When ordered RuAl₁.₅Ga₀.₅ (C2, #5) is calculated with optB88-vdW (remark: doubtful: it includes the strain energy of another functional's geometry), the mixing enthalpy with respect to Fddd RuAl₂ and Fddd RuGa₂ is -4.037 meV per atom.